When ScYO3 in R3c (-0.75% uniaxial strain along [0001]) is calculated with GGA-PBEsol, the average electron effective mass is 1.01 m₀.